DFT results

When an O atom (bonded to 1 Ga and 2 Zn; 2.72 Å from the defect) at an O vacancy (charge 0; the missing O was bonded to 1 In, 1 Ga and 2 Zn; nearest metals Ga at 1.7 Å, Zn at 1.8 Å, Zn at 2.3 Å, In at 2.4 Å and Zn at 3.2 Å) in non-crystalline InGaZnO$_4$ is calculated with DFT (r2SCAN) (remark: not checked against measurements; a learned potential made the glass; with the core hole its sign may differ), the initial-state chemical shift of the O 1s binding energy from its mean in the defect-free film is -0.88 eV and the initial-state O 1s core-level binding energy shift relative to the same atom in the defect-free structure is -0.16 eV.